Calculated properties

According to r2SCAN+rVV10, monoclinic (P21/c) HfO2 with Gd on 3.12% of the cation sites and F on 1.56% of the anion sites (stress-free, one quasi-random Hf31GdO63F cell) has an effective coordination number of Gd of 6.9, a mean bond length of Gd of 2.265 Å, an effective coordination number of Hf of 6.7, a mean bond length of Hf of 2.127 Å, an effective coordination number of O of 3.4 and a mean bond length of O of 2.130 Å.

At the DFT (LDA) level, Sn-doped m-HfO$_{2}$ (P21/c), 25 cat% Sn (σ = 0, single SQS configuration, Hf$_{24}$Sn$_{8}$O$_{64}$) (remark: not checked against measurements) shows a mean optical permittivity of 4.95.

According to DD-r2SCAN, Ca incorporated on the Si sublattice (Ca$_\text{Si}$) in 4H-carborundum (space group P6$_{3}$mc) (Si_k site, net magnetic moment 2 μB when the charge is 0 and 1 μB when it is -1) (remark: the spin is unsure; such barriers missed their lab check, and real ones can be far lower) has a Marcus capture barrier (electron capture at charge 0) of 2.00 eV and a Marcus capture barrier (hole capture at charge -1) of 0.42 eV.

According to DFT-r2SCAN, an O atom (neighbours Ga at 1.77 Å (which has 3 O), In at 2.18 Å (5 O), In at 2.21 Å (5 O); 2.66 Å from the defect) at an O vacancy (charge +2; the missing O was bonded to 1 In, 1 Ga and 2 Zn; nearest metals Ga at 2.4 Å, In at 2.5 Å, Zn at 2.5 Å, Zn at 2.8 Å and Ga at 3.2 Å) in a-InGaZnO$_{4}$ at a low density of 5.53 g/cm³ (remark: such values missed their lab check; a learned potential made the glass) has a quadrupole coupling C_Q of ¹⁷O of 6.96 MHz and a field-gradient asymmetry η of 0.04.